trigonal In₂GaPAs₂ (112̄0) in P3m1 (film 8.4 angstroms in thickness) was studied in r2SCAN meta-GGA (remark: doubtful: it includes the strain energy of another functional's geometry), where its γ_surf equals 0.61 J/m2.

Within AM05, L12 Au₃Ag (111) in Pm3̄m (film 9.4 angstroms in thickness) (remark: doubtful: it includes the strain energy of another functional's geometry) is found to have a γ_surf of 1.15 J/m2.

The (110) surface of NbNO in I41md (8.4 Å film) was studied in MACE-MPA-0 (machine-learned potential), where its γ_surf equals 1.12 J/m2.

The (11-20) surface of PbCdSSe in R3m (4.0 Å film) was studied in r2SCAN meta-GGA, where its γ_surf equals 0.17 J/m2.

Within PET-OMat-S (machine-learned potential), rutile vanadium dioxide (100) (film 6.8 angstroms in thickness) is found to have a γ_surf of 1.04 J/m2.

Within PBE+D3, a (110) slab of tetragonal sodium lanthanum oxide (NaLaO₂) in I4₁/amd (film 10.2 angstroms in thickness) (remark: doubtful: it includes the strain energy of another functional's geometry) is found to have a γ_surf of 1.50 J/m2.

Within DFT (PBE), tetragonal Co₂CdSi (110) in P4/mmm (film 5.9 angstroms in thickness) is found to have a γ_surf of 1.55 J/m2.

trigonal CdZnSeTe (112̄0) in P3m1 (film 6.5 angstroms in thickness) was studied in DFT (PBE), where its γ_surf equals 0.13 J/m2.

Within PET-MAD-S 1.6 (machine-learned potential), a (110) slab of cubic lithium aluminum hydride (LiAlH₄) in P4̄3m (film 8.5 angstroms in thickness) is found to have a γ_surf of 0.24 J/m2.

The (110) surface of zinc-blende GaBi in F-43m (11.2 Å film) was studied in DFT (PBEsol), where its γ_surf equals 0.43 J/m2.

Within DFT-LDA, rhombohedral Al₄P₂AsSb (112̄0) in R3m (film 6.1 angstroms in thickness) (remark: doubtful: it includes the strain energy of another functional's geometry) is found to have a γ_surf of 0.89 J/m2.

orthorhombic Ti₂TaMo₃ (010) in Cmmm (film 9.2 angstroms in thickness) was studied in DFT (PBEsol), where its γ_surf equals 2.49 J/m2.

A (101̄1) slab of rhombohedral germanium triphosphide (GeP₃) in R3̄m (film 5.1 angstroms in thickness) was studied in PET-MAD-S 1.6 (machine-learned potential), where its γ_surf equals 0.37 J/m2.

orthorhombic CoNiGe₂ (010) in Pmn2₁ (film 16.0 angstroms in thickness) was studied in DFT (PBE), where its γ_surf equals 2.09 J/m2.

layered hexagonal aluminum nitride (101̄0) (film 14.3 angstroms in thickness) was studied in DFT (PBE), where its γ_surf equals 1.84 J/m2.

trigonal Sn₃SSeTe (112̄0) in P3m1 (film 4.2 angstroms in thickness) was studied in r2SCAN meta-GGA, where its γ_surf equals 0.13 J/m2.

Within optB86b-vdW, orthorhombic MgZnO₂ (010) in Pmc2₁ (film 11.2 angstroms in thickness) (remark: doubtful: it includes the strain energy of another functional's geometry) is found to have a γ_surf of 1.50 J/m2.

rhombohedral AlBAs₂ (112̄0) in R3m (film 9.2 angstroms in thickness) was studied in DFT (PBEsol), where its γ_surf equals 0.65 J/m2.

rhombohedral Al₂PAs (112̄0) in R3m (film 3.9 angstroms in thickness) was studied in PET-OMat-S (machine-learned potential), where its γ_surf equals 0.62 J/m2.

B4 magnesium oxide (101̄0) (film 11.4 angstroms in thickness) was studied in rigid-ion Morse (force field), where its γ_surf equals 1.22 J/m2. Experiment gives MgO (Fm-3m) a mean surface energy of 1 J/m² (298 K).

The (100) surface of KLaC2O6 in Pmn21 (10.2 Å film) was studied in DFT (PBE) (remark: doubtful: it includes the strain energy of another functional's geometry), where its γ_surf equals 0.67 J/m2.

anatase-type zirconia (110) in I4₁/amd (film 8.5 angstroms in thickness) was studied in DFT (PBE) (remark: doubtful: it includes the strain energy of another functional's geometry), where its γ_surf equals 1.41 J/m2. In the lab, ZrO2 (amorphous) shows a mean surface energy of 0.5 J/m² (surface in air, drop solution calorimetry).

orthorhombic Al₃PAsSb (010) in Imm2 (film 6.2 angstroms in thickness) was studied in DFT (PBE), where its γ_surf equals 0.70 J/m2.

tetragonal Ga₂AlNAs₂ (100) in I4̄m2 (film 7.5 angstroms in thickness) was studied in PET-MAD-S 1.6 (machine-learned potential), where its γ_surf equals 0.63 J/m2.

Within RPBE, the (001) surface of SrZrO3 in Pnma (8.7 Å film) (remark: doubtful: it includes the strain energy of another functional's geometry) is found to have a γ_surf of 1.00 J/m2.

alpha-diniobium carbide (100) in Pnma (film 16.3 angstroms in thickness) was studied in DFT (PBEsol), where its γ_surf equals 3.43 J/m2.

Within r2SCAN meta-GGA, monoclinic AlGa₅As₆ (010) in Cm (film 18.3 angstroms in thickness) (remark: doubtful: it includes the strain energy of another functional's geometry) is found to have a γ_surf of 0.72 J/m2.

Within SevenNet-0 (machine-learned potential), rhombohedral lanthanum oxyfluoride (112̄0) (film 8.0 angstroms in thickness) is found to have a γ_surf of 0.75 J/m2.

Within PET-OMat-S (machine-learned potential), Pt2Mo-type VNi₂ (100) (film 6.2 angstroms in thickness) is found to have a γ_surf of 2.66 J/m2.

cubic Li₂IrGa (110) in F4̄3m (film 10.5 angstroms in thickness) was studied in DFT (PBEsol), where its γ_surf equals 1.22 J/m2.

Within DFT-LDA, the (010) surface of Li3AlGa2S3Se3 in Cm (16.5 Å film) (remark: doubtful: it includes the strain energy of another functional's geometry) is found to have a γ_surf of 0.51 J/m2.

rhombohedral InAlTe₃ (0001) in R3̄ (film 19.5 angstroms in thickness) was studied in PBE+D3(BJ) (remark: doubtful: it includes the strain energy of another functional's geometry), where its γ_surf equals 0.22 J/m2.